| Formula | Symmetry | Theory | Result |
|---|---|---|---|
| tetragonal Zn<sub>3</sub>BeO<sub>4</sub> | I-42m, #121 | NEVPT2 | position of the ⁴A_2(⁴F) → ⁴T_1(⁴F) band of Co²⁺ 0.892 eV; Co²⁺ ⁴A_2 → ⁴T_1(P) transition energy 2.44 eV |
| orthorhombic La<sub>3</sub>PtSi<sub>3</sub> | Imm2, #44 | r2SCAN+rVV10 | area-weighted mean surface energy from the Wulff construction 1.02 J m⁻²; relative area of the most exposed facet family in the Wulff construction 43 %; equilibrium morphology flatness 1.27; elongation of the equilibrium crystal shape 1.12; sphericity of the equilibrium crystal shape 0.89; formation energy E<sub>f</sub> of 5 nm NPs -0.723 eV atom⁻¹ |
| hexagonal Sc<sub>6</sub>GaSi<sub>2</sub> | P-62m, #189 | r²SCAN | atomic volume 20.7 Å3/atom |
| orthorhombic CaRh<sub>2</sub>B<sub>2</sub> | Fddd, #70 | r²SCAN | ρ 6.19 g/cm³; signed distance to the hull of all other phases (positive above) -39 meV atom⁻¹; E<sub>coh</sub> per atom 5.77 eV atom⁻¹; N(E<sub>F</sub>) 0.16 per eV per atom |